DFT results

| formula | symmetry | case | experimental value | functional | remark | result |
|---|---|---|---|---|---|---|
| CdSi4 | No. 69 | - | - | PET-MAD-S 1.6 (machine-learned potential) | - | elastic Debye temperature θD 280.1 K |
| Ti2SeS | Pmc21 | - | - | MACE-MPA-0 (machine-learned potential) | - | V/N 16 Å^3/atom |
| MgCd5S3Se3 | No. 156 | - | - | revPBE | - | reciprocal of the direction-averaged inverse hole effective mass 0.341 mₑ |
| AgBiAsI | No. 6 | at a pressure of 1.5 GPa | - | DFT (PBE) | - | cell length a 4.196 Å; lattice parameter b 4.179 Å; lattice constant c 12.87 Å; volumetric mass density 7.738 g/cc; mean NN distance 2.844 Å; mean distance between the As site and its first-shell neighbors 2.815 Å |
| rutile tin(IV) oxide | - | (110) in-plane biaxial strain of +0.75% | unstrained SnO2 (rutile, P42/mnm): band gap 3.5 eV | HSE06 hybrid DFT | - | calculated minimum direct band gap 2.275 eV |
| Li2VTe2 | No. 115 | - | - | WC | - | net spin moment 0.6 Bohr magnetons per atom |
| InGaSbAs3 | No. 156 | - | - | r2SCAN+D3(BJ) | - | density of electronic states g(E) within roughly 0.2 eV on either side of the Fermi level 0.152 states/eV per atom |
| TaSi3C4 | No. 6 | at a pressure of 3 GPa | - | DFT (PBE) | - | density of electronic states g(E) within roughly 0.2 eV on either side of the Fermi level 0.303 states/eV per atom |
| ordered Sn0.25Si0.75O2 | No. 5 | -1.5% axial strain in the [010] direction | - | rigid-ion Morse (force field) | - | strain energy per atom 0.243 meV atom⁻¹; σ (uniaxial, tension positive) -0.325 GPa |
| YGaAl4N6 | P3m1 | - | - | DFT (PBE) | - | reciprocal of the direction-averaged inverse hole effective mass 0.907 mₑ |
| NaBr2F | P4/mmm | - | - | revTPSS | doubtful; without LO-TO splitting | highest Γ-point phonon frequency 281 cm^-1 |
| tetradymite-type Sb2SeTe2 | R-3m | -1.6% biaxial strain in the (0001) plane | - | PBE+D3(BJ) | - | εzz (z normal to the (0001) plane) 1.695 % |